First-principles data

Calculations on lithium in an interstitial position in Si2CN4 (Aea2) with r2SCAN meta-GGA yield a lithium Bader net charge at a total defect charge of +1 of 0.91 e.